1. Mn2MoB4 [#71]: PBEsol+DMFT max. long-lived d moment (PM state) 1.289 Bohr magnetons, largest instantaneous d-electron local moment 2.229 Bohr magnetons, mass enhancement factor 3.126
2. CuPdHf2 [#123], (110) surface, 9.2 Å film: PBEsol+DMFT max. long-lived d moment (PM state) 0.028 Bohr magnetons, largest instantaneous d-electron local moment 0.846 Bohr magnetons, mass enhancement factor 1.004